Crystal	Symmetry	Theory	Remark	Ratio of the best direction's lattice thermal conductivity to the worst's at 300 K by the Boltzmann equation in HSE06	Lattice thermal conductivity in its worst direction at 300 K by the Boltzmann equation in HSE06 [W/(m K)]	Mean lattice thermal conductivity at 300 K by the Boltzmann equation in HSE06 [W/(m K)]
orthorhombic Ba3Cu2O5 (barium copper oxide)	Immm	Boltzmann equation in the hybrid HSE06	without scattering by spins	1.42	3.74	4.47